{"compound": "PdAu2Sn4", "space_group": "C2/m, no. 12", "method": "GGA-PBEsol", "D(E) averaged from about 0.2 eV below to about 0.2 eV above EF [states/eV per atom]": 0.338, "Voigt–Reuss–Hill shear modulus [GPa]": 27.19, "polycrystalline Young's modulus (Hill) [GPa]": 73.56, "VRH Poisson's ratio": 0.353, "aggregate compressional wave velocity VP [km s⁻¹]": 3.414, "transverse wave speed cT in a polycrystalline solid [km s⁻¹]": 1.628}
{"compound": "Pd3NiSb8 (0001)", "space_group": "R-3, no. 148", "system": "7.4 Å film", "method": "OFR2", "D(E) averaged from about 0.2 eV below to about 0.2 eV above EF [states/eV per atom]": 0.708}
{"compound": "Au2AgIn2 (010)", "space_group": "Pmmn, no. 59", "system": "9.3 Å film", "method": "HSE", "remark": "doubtful", "D(E) averaged from about 0.2 eV below to about 0.2 eV above EF [states/eV per atom]": 0.228}
{"compound": "HfFeGe", "space_group": "I4/mmm, no. 139", "method": "GGA-PBEsol", "D(E) averaged from about 0.2 eV below to about 0.2 eV above EF [states/eV per atom]": 0.650, "spin polarisation near the Fermi level [%]": -15.33, "largest atomic spin magnetic moment [μ_B]": 1.540}
{"compound": "SrLa2", "system": "thin film exposing the (110) face, about 8 Å thick, with Ba for the outermost Sr", "method": "GGA-PBEsol", "D(E) averaged from about 0.2 eV below to about 0.2 eV above EF [states/eV per atom]": 1.722}
{"compound": "HfZr4C5", "space_group": "I4/mmm", "system": "(110) surface, 4.7 Å film", "method": "GGA-PBEsol", "D(E) averaged from about 0.2 eV below to about 0.2 eV above EF [states/eV per atom]": 0.135}
{"compound": "La3Pt2CuIn3", "space_group": "P-62m", "system": "(10-10) surface, 13.3 Å film", "method": "r²SCAN", "D(E) averaged from about 0.2 eV below to about 0.2 eV above EF [states/eV per atom]": 0.681}
{"compound": "TiNb3", "space_group": "Fm-3m", "method": "r2SCAN+SOC", "D(E) averaged from about 0.2 eV below to about 0.2 eV above EF [states/eV per atom]": 1.711, "average Fermi velocity [10⁵ m/s]": 4.174}
{"compound": "TiIrZn2 (110)", "space_group": "F-43m, no. 216", "system": "6.5 Å film", "method": "HSE", "remark": "doubtful: the cell's symmetry or starting geometry may have kept it from a lower structure", "D(E) averaged from about 0.2 eV below to about 0.2 eV above EF [states/eV per atom]": 0.619}
{"compound": "PtPd5Ag4 (110)", "space_group": "P4/mmm, no. 123", "system": "5.9 Å film", "method": "GGA-PBEsol", "D(E) averaged from about 0.2 eV below to about 0.2 eV above EF [states/eV per atom]": 0.993}
{"compound": "Sr2RhGa (11-20)", "space_group": "R3m, no. 160", "system": "8.6 Å film", "method": "GGA-PBEsol", "remark": "doubtful", "D(E) averaged from about 0.2 eV below to about 0.2 eV above EF [states/eV per atom]": 0.597}
{"compound": "BaAuSn (11-20)", "space_group": "P6_3/mmc, no. 194", "system": "4.7 Å film", "method": "r²SCAN", "D(E) averaged from about 0.2 eV below to about 0.2 eV above EF [states/eV per atom]": 1.145}
{"compound": "VGa2Al8 (001)", "space_group": "P-1, no. 2", "system": "6.9 Å film", "method": "MS-B86bl", "D(E) averaged from about 0.2 eV below to about 0.2 eV above EF [states/eV per atom]": 0.507}
{"compound": "L12 TaIr3 (311)", "space_group": "Pm-3m, no. 221", "system": "5.9 Å film", "method": "LDA", "D(E) averaged from about 0.2 eV below to about 0.2 eV above EF [states/eV per atom]": 1.091}
{"compound": "MgScAu2", "system": "thin film exposing the (110) face, about 9 Å thick", "method": "r²SCAN", "D(E) averaged from about 0.2 eV below to about 0.2 eV above EF [states/eV per atom]": 0.549}
{"compound": "RuNiCu2 (11-20)", "space_group": "R3m, no. 160", "system": "3.9 Å film", "method": "r²SCAN", "remark": "doubtful: the cells may be in different spin or electronic states, so their differences needn't come from the stated change", "D(E) averaged from about 0.2 eV below to about 0.2 eV above EF [states/eV per atom]": 0.704}
{"compound": "Ag2Cu3", "system": "(101) film, about 8 Å thick", "method": "GGA-PBEsol", "D(E) averaged from about 0.2 eV below to about 0.2 eV above EF [states/eV per atom]": 0.349}
{"compound": "Hf2BN (100)", "space_group": "Cmcm, no. 63", "system": "8.3 Å film", "method": "HSE", "remark": "doubtful", "D(E) averaged from about 0.2 eV below to about 0.2 eV above EF [states/eV per atom]": 0.347}
{"compound": "Au2Cu2SnSb", "space_group": "I4mm", "method": "r2SCAN-L", "D(E) averaged from about 0.2 eV below to about 0.2 eV above EF [states/eV per atom]": 0.306}
{"compound": "HfNbInC", "space_group": "P-3m1, no. 164", "method": "r²SCAN", "D(E) averaged from about 0.2 eV below to about 0.2 eV above EF [states/eV per atom]": 0.282}
{"compound": "SrPt2Zn4", "space_group": "P42/mnm", "system": "(100) surface, 11.5 Å film", "method": "optB88-vdW", "D(E) averaged from about 0.2 eV below to about 0.2 eV above EF [states/eV per atom]": 0.323}
{"compound": "MgZrSb", "system": "(100) film, about 11 Å thick (on the ordered crystal's own axes), with Zn for the outermost Mg", "method": "LDA", "D(E) averaged from about 0.2 eV below to about 0.2 eV above EF [states/eV per atom]": 0.455}
{"compound": "TiMoN (100)", "space_group": "P4/nmm, no. 129", "system": "6.1 Å film", "method": "MS1", "D(E) averaged from about 0.2 eV below to about 0.2 eV above EF [states/eV per atom]": 0.888}
{"compound": "Sr3BiS4", "space_group": "I4/mmm", "system": "(100) surface, 6.0 Å film", "method": "GGA-PBEsol", "D(E) averaged from about 0.2 eV below to about 0.2 eV above EF [states/eV per atom]": 0.385}